DFT results

| formula | case | theory | remark | energy change of the surface reaction, each species adsorbed on its own [eV] |
|---|---|---|---|---|
| surface reaction CH₃OH* → CH₂OH* + H* over Ru(10-15) at a Me-amd coverage of 2.4 per nm² | 1.69 nm² cell, Me-amd: N,N'-dimethylacetamidinate | optB88-vdW//rev-vdW-DF2 | not checked against measurements | -0.10 |
| dissociation of adsorbed AlH(CH₃)₂ into adsorbed AlH(CH₃) and CH₃ on the Al/Ni-terminated NiAl(110) surface bearing 2.4 cyclopentadienyl (Cp) per nm² | 1.64 nm² surface supercell | RPBE//rev-vdW-DF2 | this method puts whole depositions too far uphill; the layer rearranges into a higher form than its reference, and a lower one may exist; the search may have missed a lower arrangement of the layer | 0.40 |